CaHfTaIr2 (I-4m2) by r2SCAN meta-GGA → permittivity at 633 nm (ε1) 1.9, permittivity at 633 nm (ε2) 14
Hf3PdPt2Zn2Al (Amm2) by r2SCAN meta-GGA → permittivity at 633 nm (ε1) 9.4, permittivity at 633 nm (ε2) 26
Pd3Pt2Cu4 (C2/m) by r2SCAN meta-GGA → permittivity at 633 nm (ε1) -12, permittivity at 633 nm (ε2) 21
Zr2TaAu (Pmmm) by r2SCAN meta-GGA → permittivity at 633 nm (ε1) -5.3, permittivity at 633 nm (ε2) 25
Ca2Zn7Ga (P-4m2) by r2SCAN meta-GGA → permittivity at 633 nm (ε1) -14, permittivity at 633 nm (ε2) 16
Y6Bi2SbTe3 (C2/m) by r2SCAN+rVV10 → permittivity at 633 nm (ε1) 7.8, permittivity at 633 nm (ε2) 5.3
SrMg4Pd2 (P42/mnm) by r2SCAN meta-GGA → permittivity at 633 nm (ε1) -12, permittivity at 633 nm (ε2) 10
PtInGa4 (P21/m) by r2SCAN meta-GGA → permittivity at 633 nm (ε1) -20, permittivity at 633 nm (ε2) 31